amorphous silicon nitride with 20 at.% incorporated H (SiN:H, simulated as Si₄₄N₆₂H₂₆), one He atom by transition-state theory on r²SCAN on r²SCAN+rVV10 geometries (remark: not checked against measurements; the glass is a bond-switching model; uncertain by an order of magnitude or more; a real film may be far more permeable) → log10 permeability in mol/(m s Pa) at 25 °C (dilute-gas limit, median of 5 cells) -26.5, log10 permeability in mol/(m s Pa) at 200 °C (dilute-gas limit, median of 5 cells) -21.7, log10 permeability in mol/(m s Pa) at 400 °C (dilute-gas limit, median of 5 cells) -19.2
polar orthorhombic (Pca21) Hf₀.₅Zr₀.₅O₂ with Si on 6.25% of the cation sites, clamped to the polar phase's (111) plane at 0% biaxial strain, in its own lowest orientation, one quasi-random Hf15Zr15Si2O64 cell by LDA (remark: not checked against measurements) → smallest pseudocubic lattice constant 4.981 Å, pseudocubic lattice parameter bpc, with apc ≤ bpc ≤ cpc 4.987 Å, longest cell edge in the pseudocubic setting 5.216 Å